First-principles data

r2SCAN predicts that a complex of a Te vacancy defect and a H interstitial defect in zinc blende CdTe (space group F-43m) (charge -1, C2v symmetry, atom: the defect's H, with 2 Cd as neighbours) (remark: the cell may be too small) has a Cd-H-Cd angle of 160 °.